We ran rev-vdW-DF2 on ZnCdSn2P2As2 [C2] (remark: doubtful: it includes the strain energy of another functional's geometry) and found that its CdSnPAs–ZnSnPAs mixing energy (I212121 endmembers as reference) is 5.652 meV/atom.